DFT results

HfTi₂SnS₈ in P2/m
functional: PBEsol0
computed width of the largest electronic gap close to EF: 1.165 eV
computed energy gap between occupied and unoccupied states: 1.165 eV

KNaZnSe2 in C2/c, (001) surface, 5.4 Å film
functional: r2SCAN
specific surface energy: 0.29 J/m²

SrAg₂GaSi in I4mm, (100) facet, 4.4 Å slab
functional: rev-vdW-DF2
work function Φ: 3.78 eV

Li₅ReN₄ in Pmmn, (010) facet, 10.0 Å slab
functional: PBEsol
ionization energy: 4.09 eV

GdYNb₂O₈ in I4̄m2
functional: SevenNet-0 (machine-learned potential)
formation energy from the elements: -3.03 eV atom⁻¹

Mg₇Sc in I4/mmm, neutral vacant scandium site (VSc), 72-atom simulation cell, Mg-rich chemical potentials
functional: vdW-DF-cx
remark: doubtful: it includes the strain energy of another functional's geometry
E_form: 1.20 eV

ZrNi2Sn in Fm-3m, (110) surface, 8.8 Å film
functional: SevenNet-l3i5 (machine-learned potential)
specific surface energy: 1.17 J/m²

VIr₇ in Fm3̄m
functional: r2SCAN
unit-cell edge length a: 7.654 Å

Ca₂Pd₄ZnGe₃ in P4̄m2, silver at the palladium position (AgPd) (site 1 of 3), 1-in-16 replacement
functional: r²SCAN+SOC
N(E) within ~0.4 eV of EF: 0.469 states/eV per atom

Cs₂PdAuO₄ in Amm2, (010) facet, 13.0 Å slab
functional: r²SCAN+D3(BJ)
work function Φ: 3.73 eV

Ni2CuIn2 in P-3m1, (10-10) surface, 14.3 Å film
functional: HSE06
work function Φ: 4.25 eV

CdNb2O6 in C2/m
functional: MACE-MPA-0 (machine-learned potential)
volume: 14.0 Å3/atom

YbCu₂Si₂ in I4/mmm, (100) facet, 7.8 Å slab
functional: r²SCAN+SOC
N(E) within ~0.2 eV of EF: 2.024 states/eV per atom

Ca₂Ni₄InSb₃ in C222, lanthanum at the calcium position (LaCa), 1-in-6 replacement
functional: r2SCAN
N(E) within ~0.4 eV of EF: 0.533 states/eV per atom

Y2CN2O2 in P-3m1, (11-20) surface, 3.7 Å film
functional: HSE12
remark: doubtful: it includes the strain energy of another functional's geometry
specific surface energy: 0.90 J/m²

PdNiCu2 in R-3m, (11-20) surface, 3.9 Å film
functional: HSEsol
remark: doubtful: it includes the strain energy of another functional's geometry
specific surface energy: 1.76 J/m²

Li2CaAg2P2 in R-3m, (10-11) surface, 10.9 Å film
functional: r²SCAN+SOC
CBM depth below vacuum: 3.07 eV

Nb8AsP7 in Amm2, Pb substituting for P (site 4 of 5), 1 in 14
functional: r2SCAN
unit-cell edge length a: 3.400 Å
b lattice parameter: 6.748 Å
length of lattice vector c: 23.10 Å
⟨d⟩ from the doped site to its 6 NNs: 2.715 Å
atomic volume change ΔΩ/Ω0: 2.464 %

MoIr₃Co₂ in P1̄
functional: r2SCAN
remark: doubtful
bulk modulus B: 288 GPa

Hf₂ZrTiSe₈ in P2
functional: HSE06+D3
average layer-to-layer distance: 6.282 Å

NiAu₂CuSn₂ in Immm
functional: SevenNet-l3i5 (machine-learned potential)
wavenumber of the lowest-lying optical phonon at the Brillouin zone centre (negative if imaginary): 43.89 cm⁻¹

Hf₁₂Ga₃SiC₈ in P31m, near configuration
functional: PBEsol
N(E) within ~0.4 eV of EF: 0.260 states/eV per atom
E(pair) − E(isolated defects): -0.501 eV

ScPd₄As₂ in P4₂/mnm, silicon at the arsenic position (SiAs), 1-in-8 replacement
functional: PBEsol
substitution energy E_sub: -0.69 eV

La₃PdSn₃Ge₂ in P6̄2m
functional: r²SCAN+SOC
N(E) within ~0.2 eV of EF: 0.531 states/eV per atom

In₇NP₆ in Imm2, neutral vacant indium site (VIn) (site 3 of 4), 28-atom simulation cell
functional: PBEsol+D3(BJ)
remark: doubtful: the moment doesn't fit the electron count, so bands are partly filled on this k-mesh
net magnetic moment of the simulation cell (spin only): 1.168 μ_B
largest on-site spin moment: 0.719 μ_B

InGaPSb in Cm, cadmium at the indium position (CdIn) (next to 1 P and 3 Sb), 1-in-9 replacement
functional: r2SCAN
substitution energy E_sub: 0.56 eV

MgPtIn in I4mm
functional: MACE-MPA-0 (machine-learned potential)
bulk modulus B: 88 GPa

TiAgAl₂ in I4̄m2
functional: MACE-MPA-0 (machine-learned potential)
wavenumber of the lowest-lying optical phonon at the Brillouin zone centre (negative if imaginary): 147.4 cm⁻¹

NbO in Pm-3m, Rh substituting for Nb, 1 in 12
functional: PBEsol
substitution energy E_sub: 2.88 eV

K2Pd3Se4 in Fddd, neutral Pd-on-Se antisite, 36-atom cell
functional: r2SCAN
remark: doubtful: the result may have an error that comes from the set-up or the analysis
mean radial displacement of the defect's first coordination shell (positive outward): -0.140 Å

Mo3Te4 in R-3, Bi substituting for Mo, 1 in 12
functional: r2SCAN
substitution energy E_sub: 2.72 eV

BaCaGa in P4/nmm
functional: LDA
N(E) within ~0.4 eV of EF: 1.237 states/eV per atom